TlCuNpSe3 (thallium copper neptunium selenide) (space group No. 63) by r2SCAN+rVV10 => average QTAIM atomic volume of Tl 29.4 Å3, average QTAIM atomic volume of Cu 14.1 Å3, average QTAIM atomic volume of Np 19.8 Å3, average QTAIM atomic volume of Se 30.2 Å3
C7H16ClNO4 (space group No. 4) by r2SCAN+rVV10 shifted to the HSE06 gap => refractive index n (λ → ∞) 1.60, optical permittivity ε_opt 2.56, real refractive index (589 nm) 1.61, optical birefringence (λ → ∞) 0.020, refractive-index anisotropy at 589 nm 0.021, Abbe value 70